First-principles data

| Crystal | Case | Method | Remark | Result |
|---|---|---|---|---|
| gas-phase reaction [ZnMe(OH)]2 → 2 ZnMe(OH) | - | CCSD(T)//PBE0-D3(BJ) | not checked against measurements | dissociation enthalpy ΔH at 298 K 152.6 kJ/mol |
| gas-phase reaction [ZnHI]2 → 2 ZnHI | - | CCSD(T)//PBE0-D3(BJ) | not checked against measurements | dissociation enthalpy ΔH at 298 K 65.4 kJ/mol |
| gas-phase reaction [La(NH2)3]2 → 2 La(NH2)3 | - | CCSD(T)//PBE0-D3(BJ) | not checked against measurements | dissociation enthalpy ΔH at 298 K 251.2 kJ/mol |
| gas-phase reaction [AlMe2Br]2 → 2 AlMe2Br | - | CCSD(T)//PBE0-D3(BJ) | - | dissociation enthalpy ΔH at 298 K 121.1 kJ/mol |
| gas-phase reaction [NbH5]2 → 2 NbH5 | - | ωB97M-V//PBE0-D3(BJ) in PySCF | not checked against measurements; unsure, as CCSD(T) disagrees | dissociation enthalpy ΔH at 298 K 266.3 kJ/mol |
| gas-phase reaction [Mg(iPr)2]2 → 2 Mg(iPr)2 | - | PBE0-D3(BJ) | not checked against measurements | dissociation enthalpy ΔH at 298 K 120.7 kJ/mol; ΔrS(298 K, 1 bar) 195 J/(mol K) |
| gas-phase reaction [Sc(OH)3]2 → 2 Sc(OH)3 | - | ωB97M-V//PBE0-D3(BJ) | not checked against measurements; unsure, as CCSD(T) disagrees | dissociation enthalpy ΔH at 298 K 263.8 kJ/mol; ΔG (298 K, 1 bar) 211 kJ/mol; ΔG (500 K, 1 bar) 174 kJ/mol; ΔG (700 K, 1 bar) 137 kJ/mol |
| gas-phase reaction Co2(CO)8 → 2 Co(CO)4 | - | ωB97M-V//PBE0-D3(BJ) | not checked against measurements; unsure, as CCSD(T) disagrees; the dimer is a loose pair | dissociation enthalpy ΔH at 298 K 59.0 kJ/mol; ΔG (298 K, 1 bar) -6 kJ/mol; ΔG (500 K, 1 bar) -53 kJ/mol; ΔG (700 K, 1 bar) -99 kJ/mol |
| gas-phase reaction [Ge(NEt2)2]2 → 2 Ge(NEt2)2 | - | r2SCAN-D4//PBE0-D3(BJ) | not checked against measurements | dissociation enthalpy ΔH at 298 K 63.4 kJ/mol |
| gas-phase reaction [Ga(iPr)3]2 → 2 Ga(iPr)3 | - | ωB97M-V//PBE0-D3(BJ) | the dimer is a loose pair | dissociation enthalpy ΔH at 298 K 34.8 kJ/mol; ΔG (298 K, 1 bar) -19 kJ/mol; ΔG (500 K, 1 bar) -59 kJ/mol; ΔG (700 K, 1 bar) -98 kJ/mol |
| gas-phase reaction [GaH2(vinyl)]2 → 2 GaH2(vinyl) | - | ωB97M(2)//PBE0-D3(BJ) | not checked against measurements | dissociation enthalpy ΔH at 298 K 87.9 kJ/mol |
| gas-phase reaction [CdCl2]2 → 2 CdCl2 | - | r2SCAN-D4//PBE0-D3(BJ) | not checked against measurements | dissociation enthalpy ΔH at 298 K 93.6 kJ/mol |
| gas-phase reaction [InH2(NEtMe)]2 → 2 InH2(NEtMe) | - | CCSD(T)//PBE0-D3(BJ) | not checked against measurements | dissociation enthalpy ΔH at 298 K 207.8 kJ/mol |
| the gas-phase reaction [V(SH)4]2 → 2 V(SH)4 | - | CCSD(T)//PBE0-D3(BJ) | not checked against measurements; a ground state's spin is unsure; a large T1 diagnostic | dissociation enthalpy ΔH at 298 K 98.2 kJ/mol |
| gas-phase reaction [BPh3]2 → 2 BPh3 | - | r2SCAN-D4//PBE0-D3(BJ) | not checked against measurements; the dimer is a loose pair | dissociation enthalpy ΔH at 298 K 50.6 kJ/mol |
| gas-phase reaction [MoH5]2 → 2 MoH5 | - | CCSD(T)//PBE0-D3(BJ) | not checked against measurements | dissociation enthalpy ΔH at 298 K 350.6 kJ/mol |
| gas-phase reaction [Al(iBu)3]2 → 2 Al(iBu)3 | - | ωB97M-V//PBE0-D3(BJ) | - | dissociation enthalpy ΔH at 298 K 72.1 kJ/mol; ΔG (298 K, 1 bar) 6 kJ/mol; ΔG (500 K, 1 bar) -38 kJ/mol; ΔG (700 K, 1 bar) -81 kJ/mol |
| gas-phase reaction [Zn(Me-amd)2]2 → 2 Zn(Me-amd)2 | Me-amd: N,N'-dimethylacetamidinato | ωB97M-V//PBE0-D3(BJ) | not checked against measurements | dissociation enthalpy ΔH at 298 K 139.0 kJ/mol; ΔG (298 K, 1 bar) 66 kJ/mol; ΔG (500 K, 1 bar) 17 kJ/mol; ΔG (700 K, 1 bar) -32 kJ/mol |
| gas-phase reaction [Ta(OH)5]2 → 2 Ta(OH)5 | - | ωB97M-V//PBE0-D3(BJ) | not checked against measurements | dissociation enthalpy ΔH at 298 K 150.0 kJ/mol; ΔG (298 K, 1 bar) 79 kJ/mol; ΔG (500 K, 1 bar) 30 kJ/mol; ΔG (700 K, 1 bar) -17 kJ/mol |
| gas-phase reaction [MgBr2]2 → 2 MgBr2 | - | r2SCAN-D4//PBE0-D3(BJ) | not checked against measurements | dissociation enthalpy ΔH at 298 K 160.2 kJ/mol |
| gas-phase reaction [Cu(NEtMe)]2 → 2 Cu(NEtMe) | - | ωB97M-V//PBE0-D3(BJ) | not checked against measurements | dissociation enthalpy ΔH at 298 K 251.6 kJ/mol; ΔG (298 K, 1 bar) 189 kJ/mol; ΔG (500 K, 1 bar) 145 kJ/mol; ΔG (700 K, 1 bar) 101 kJ/mol |
| the gas-phase reaction [GaCl2(NEt2)]2 → 2 GaCl2(NEt2) | - | ωB97M(2)//PBE0-D3(BJ) | not checked against measurements | dissociation enthalpy ΔH at 298 K 247.9 kJ/mol |
| the gas-phase reaction [NbMe5]2 → 2 NbMe5 | - | r2SCAN-D4//PBE0-D3(BJ) | not checked against measurements; the dimer is a loose pair | dissociation enthalpy ΔH at 298 K 9.8 kJ/mol |
| gas-phase reaction Ru2Cl4(CO)6 → 2 RuCl2(CO)3 | - | CCSD(T)//PBE0-D3(BJ) | not checked against measurements | ΔH_diss at 298 K 225.8 kJ/mol |